First-principles data

* ordered LaCd$_{0.5}$Zn$_{0.5}$SbO (P-4m2): BEEF-vdW (remark: without LO-TO splitting) highest phonon wavenumber at q = 0 (without LO–TO splitting) 355 1/cm
* K-Cd-Sn compound K$_2$CdSn (Cmcm): SevenNet-0 (machine-learned potential) (remark: without LO-TO splitting) highest phonon wavenumber at q = 0 (without LO–TO splitting) 174 1/cm
* zirconium tungsten tantalum carbide ZrW$_2$TaC$_4$ (C2/m): MACE-MPA-0 (machine-learned potential) (remark: without LO-TO splitting) highest phonon wavenumber at q = 0 (without LO–TO splitting) 626 1/cm
* Co-Cu-In compound CoCuIn (I4mm): HISS (remark: without LO-TO splitting) highest phonon wavenumber at q = 0 (without LO–TO splitting) 203 1/cm
* Co-Al-Pb compound Co$_2$AlPb$_2$ (P-3m1): MACE-MPA-0 (machine-learned potential) (remark: without LO-TO splitting) highest phonon wavenumber at q = 0 (without LO–TO splitting) 340 1/cm
* ordered In$_{0.8}$Al$_{0.2}$P$_{0.8}$Sb$_{0.2}$ (R3m): MACE-MPA-0 (machine-learned potential) (remark: without LO-TO splitting) highest phonon wavenumber at q = 0 (without LO–TO splitting) 406 1/cm
* SeSn$_3$Te$_2$ (P-3m1), under uniaxial strain of +1% in the [0001] direction: r2SCAN (remark: without LO-TO splitting) highest phonon wavenumber at q = 0 (without LO–TO splitting) 140 1/cm
* Y-Au-Mg compound Y$_2$AuMg (Fm-3m): PET-MAD-S 1.6 (machine-learned potential) (remark: without LO-TO splitting) highest phonon wavenumber at q = 0 (without LO–TO splitting) 233 1/cm
* tantalum tungsten oxide TaWO$_5$ (C2/c): MACE-MPA-0 (machine-learned potential) (remark: without LO-TO splitting) highest phonon wavenumber at q = 0 (without LO–TO splitting) 870 1/cm
* ruthenium indium oxide RuInO$_4$ (P2$_1$/c): MACE-MPA-0 (machine-learned potential) (remark: without LO-TO splitting) highest phonon wavenumber at q = 0 (without LO–TO splitting) 635 1/cm
* ordered Ga$_{0.2}$In$_{0.8}$As$_{0.2}$Sb$_{0.8}$ (R3m): PET-OMAD-S (machine-learned potential) (remark: without LO-TO splitting) highest phonon wavenumber at q = 0 (without LO–TO splitting) 208 1/cm
* W-Os compound W$_6$Os$_7$ (R-3m): PBEsol (remark: without LO-TO splitting) highest phonon wavenumber at q = 0 (without LO–TO splitting) 272 1/cm
* Y4SeS2 (R-3m): LDA (remark: without LO-TO splitting) highest phonon wavenumber at q = 0 (without LO–TO splitting) 323 1/cm
* Ba-Pd-Li-Ga compound BaPdLiGa (R3m): SevenNet-0 (machine-learned potential) (remark: without LO-TO splitting) highest phonon wavenumber at q = 0 (without LO–TO splitting) 321 1/cm
* L12 yttrium trialuminide: PBEsol (remark: without LO-TO splitting) highest phonon wavenumber at q = 0 (without LO–TO splitting) 299 1/cm
* ordered GeS$_{0.25}$Te$_{0.75}$ (R3m): SevenNet-0 (machine-learned potential) (remark: without LO-TO splitting) highest phonon wavenumber at q = 0 (without LO–TO splitting) 193 1/cm